Simulation summary

With r2SCAN, we obtain for cubic NaCaBO3 (P2_13, No. 198) an atomic volume of 14.5 Å³/atom.
Calculations on cubic scandium(III) nitride with r2SCAN yield a formation energy from the elements of -2.18 eV atom⁻¹. Experiment gives it a formation enthalpy of -313.8 kJ/mol, or -1.626 eV/atom (cubic, 298 K).
With r2SCAN+rVV10, we obtain for tetragonal LiBa2Bi3 (I4mm, No. 107) a magnetic moment per atom of 0.00 μB per atom.
Calculations on tetragonal LiPd2H (I4/mmm, No. 139) with r2SCAN yield an electrical resistivity of a square nanowire 8 nm wide at 300 K (r2SCAN) of 10.5 μΩ-cm.